First-principles data

Q: What does r²SCAN+rVV10 give for the band of the bend of OH bonded to Si (mixed with the Si-O stretch of OH bonded to Si; 2 modes per cell) at the reacting site before the step O-SiMe3* + GaMe3 → O-GaMe2* + SiMe4 (earlier: SiMe3(NMe2) binds at O-H and loses NMe2 as HNMe2) on α-cristobalite SiO2(101) surface with 4.9 single silanol groups per nm² (simulation cell of 1.6 nm²) (remark: not checked against measurements)?
A: The IIR per cell (E ⊥ surface) is 240 km/mol.